SnGeSi2O8 [Immm]; MACE-MPA-0 (machine-learned potential); formation energy -2.20 eV/atom